Computed values

optB86b-vdW run on 3R-stacked bilayer WS2 (AbA BcB), biaxial strain of +1%, stacking sequence read from the bottom up, capital letters denote anions (remark: not checked against measurements) finished: Δφ (electrostatic potential in vacuum, above minus below) = -60.6 mV, rigid-layer shear (C) mode frequency = 17.4 cm-1, interlayer breathing mode of rigid layers = 29.3 cm-1, energy difference between the two topmost valence bands at K = 68 meV, avg. ESP at upper-layer atoms minus avg. ESP at lower-layer atoms = -59.9 mV
LDA run on 3-layer stack of α-In2Se3 (fourfold side down) in AbBcA CbBaC AbBcA stacking, atomic planes listed from the bottom, A/B/C for anions and a/b/c for cations (remark: not checked against measurements; rough, as the gap is nearly or fully closed) finished: Δφ (electrostatic potential in vacuum, above minus below) = -2500.6 mV, out-of-plane 2D polarization (positive upward) = -22.141 pC/m
HSE06-D3(BJ) on r2SCAN+rVV10 geometries run on bilayer of H-WSTe (Te-W-S from the bottom) on WSe2 in AbA AcA stacking, site letters run upward, cations lowercase and anions uppercase, layers constrained to equal in-plane lattice constants (remark: not checked against measurements) finished: Δφ (electrostatic potential in vacuum, above minus below) = -1476.3 mV
HSE06-D3(BJ) on r2SCAN+rVV10 geometries run on bilayer of H-MoSTe (S-Mo-Te from the bottom) on WSe2 in AbA BcB stacking, site letters run upward, cations lowercase and anions uppercase, layers constrained to equal in-plane lattice constants (remark: not checked against measurements) finished: Δφ (electrostatic potential in vacuum, above minus below) = 1443.7 mV
rev-vdW-DF2 run on bilayer of WSSe (S-W-Se from the bottom) on MoSSe (S-Mo-Se from the bottom) midway between AbA BcB and AbA CaC stacking, site letters run upward, cations lowercase and anions uppercase, layers constrained to equal in-plane lattice constants (remark: not checked against measurements) finished: Δφ (electrostatic potential in vacuum, above minus below) = 1414.2 mV
rev-vdW-DF2 run on bilayer of MoSSe (Se-Mo-S from the bottom) on MoSe2 midway between AbA BcB and AbA CaC stacking, site letters run upward, cations lowercase and anions uppercase, layers constrained to equal in-plane lattice constants (remark: not checked against measurements) finished: Δφ (electrostatic potential in vacuum, above minus below) = -737.1 mV
rev-vdW-DF2 run on a bilayer of WSSe (Se-W-S from the bottom) on WSe2 in AbA CbC stacking, sites lettered from the bottom, anions in capitals, strained to a common lattice (remark: not checked against measurements) finished: Δφ (electrostatic potential in vacuum, above minus below) = -704.4 mV, rigid-layer shear (C) mode frequency = 9.5 cm-1, interlayer breathing mode of rigid layers = 24.0 cm-1
HSE06-D3(BJ) on r2SCAN+rVV10 geometries run on α-In2Se3-like Ga2Se3 homobilayer in AcBbA BcCaB registry (bottom layer tetrahedral side up, top layer tetrahedral side down), atomic planes listed from the bottom, A/B/C for anions and a/b/c for cations (remark: not checked against measurements) finished: Δφ (electrostatic potential in vacuum, above minus below) = -13.9 mV